First-principles data

Hf2SSe5Sn (space group P3m1) ((0001) plane strained biaxially by -2%) was studied in rev-vdW-DF2 (remark: doubtful: the gap is so narrow that the bands may be crossed or inverted), where its calculated min. direct gap equals 0.780 eV.

C11H17NO3 (space group P1) (-0.75% uniaxial strain along [001]) was studied in DD-r2SCANH, where its calculated min. direct gap equals 7.777 eV.

AuCd2GaS4 (space group I-42m) was studied in SCAN0, where its calculated min. direct gap equals 2.228 eV.

Within hybrid DFT (HSE06), AgBr (space group P63mc) (under 3 GPa) is found to have a calculated min. direct gap of 2.139 eV. Experimentally, AgBr (phase not stated) at ambient pressure has a smallest direct gap of 4.44 eV (4.2 K, exciton peak plus binding energy, optical absorption).

C5H8Te3 (space group C2/c) (under 4 GPa) was studied in GW (G0W0 from r2SCAN), where its calculated min. direct gap equals 1.371 eV.

Al2LaO6Sc (space group P-3m1) (uniaxial strain ε = +1% along [11-20]) was studied in GW (G0W0 from r2SCAN), where its calculated min. direct gap equals 5.636 eV and its median energy of optical transitions equals 11.31 eV.

Within hybrid DFT (HSE06), Pb4SeTe4Zn (space group I4/mmm) is found to have a calculated min. direct gap of 1.328 eV and a median energy of optical transitions of 2.615 eV.

Within DFT (r2SCAN), Ag2AsF5O (space group Imm2) (+2% biaxial strain in (001), no Poisson relaxation) is found to have a calculated min. direct gap of 1.816 eV.

palmierite-type K2Mo2O8Pb (constrained to the Tl2PbMo2O8 lattice) was studied in hybrid DFT (HSE06), where its calculated min. direct gap equals 4.698 eV.

Within TPSSh, Cd6SSe4Te (space group C222) is found to have a calculated min. direct gap of 1.327 eV.

Within DFT (PBEsol), ClSSc (space group Pmmn) is found to have a calculated min. direct gap of 1.929 eV.

Within DFT (r2SCAN), Ti2RuNiBi2 (space group I-42d) (on the lattice of Ti2RuNiSb2) is found to have a calculated min. direct gap of 0.619 eV.